Simulation summary

[r2SCAN+rVV10] Ag2CdSnSe2S2 in Fmm2, No. 42, neutral Se-site vacancy, at the Se-rich extreme: energy of formation = 1.6 eV
[DFT (r2SCAN)] InGaO3 II, neutral O-site vacancy, Wyckoff position 4f (1/3, 2/3, 0.09), O-rich conditions: energy of formation = 4.7 eV
[DFT (r2SCAN)] NdScSi in I4/mmm, neutral Si vacancy, Si-rich: energy of formation = 3.0 eV
[DFT (r2SCAN)] TmNi2P2 in I4/mmm, No. 139, neutral Tm-site vacancy, at the Tm-rich extreme: energy of formation = 3.7 eV
[DFT (r2SCAN)] ordered In0.75Ga0.25N in Cm, No. 8, neutral In-site vacancy, 2a site (0.24, 0, 0.91), In-rich conditions: energy of formation = 4.6 eV
[r2SCAN+rVV10] ZrW2O8 in P-3m1, No. 164, neutral O-site vacancy, Wyckoff position 2d (1/3, 2/3, 0.63), O-rich conditions: energy of formation = 5.0 eV
[DFT (r2SCAN)] ordered MgSe0.5S0.5 in R-3m, No. 166, neutral Mg-site vacancy, at the Mg-rich extreme: energy of formation = 4.9 eV
[DFT (r2SCAN)] Th3Au3Pb4 in I-43d, neutral Pb vacancy, Pb-rich (remark: ends as Au on Pb's site beside a vacancy of Au): energy of formation = 1.6 eV